- Al in Fm-3m, cobalt on a lattice site: r²SCAN local magnetic moment on Co 0.49 μ_B, relaxation volume ΔV_rel -11.4 Å^3, shortest Co-Al interatomic distance 2.74 Å